Calculated properties

## Si, tantalum interstitial, charge 0, spin 1/2, about C3v symmetry, nucleus: Si with 4 Si at 2.32 to 2.48 Å and 1 Ta at 2.46 Å, 2.46 Å from the atom with the most spin, mean of 3 alike
HSE06 results
remark: sensitive to the k-mesh; the isotropic part lacks core polarization
isotropic ²⁹Si hyperfine coupling a: 6.58 MHz
axial ²⁹Si hyperfine coupling b (A∥ = a + 2b): -0.35 MHz